Computed values

tetragonal GaZr2Sb3 (P-4m2, no. 115); PET-MAD-S 1.6 (machine-learned potential); volume: 22.7 Å³ per atom